Calculated properties

SnHfTe₂Se₂ (C2) by DFT (PBE) → volume per atom 38 Å³/atom
Ga₂PSb (P4̄m2), in the Ga₂AsSb lattice by DFT (PBEsol) → c44 43.74 GPa, Poisson's ratio (Hill) 0.198, polycrystalline longitudinal sound velocity 4.497 km s⁻¹, S-wave velocity of the polycrystalline material 2.760 km s⁻¹, Debye temperature (elastic) 307.8 K